## amorphous HfO2 with 6.7 OH per nm², surface Hf atom (bonded to 6 O, and to N of the adsorbate; 1.4 Å below the adsorbate-free surface's top heavy atom) beside intact adsorbed Ta(NMe2)5, coverage 0.84 per nm²
HSE06 ΔSCF on r2SCAN+rVV10 geometries results
remark: its lab check passed, but had no case like this; one small patch, and a learned potential made the glass; a bond of the surface opens; less sure for a transition metal in a compound
EB(Hf 4f7/2) − EB(substrate Hf 4f7/2): 0.61 eV